DFT results

We ran r²SCAN+rVV10 on BaC in #38 and found that its calculated electronic band gap is 0.0 eV.